A neutral vacancy on the Sc sublattice (VSc) (site 3 of 3) in Ni<sub>4</sub>PtSc<sub>5</sub> in P4/mmm (40 atoms per supercell) was studied in r²SCAN, where its average DOS within approximately ±0.4 eV of the Fermi level equals 0.633 states/eV per atom.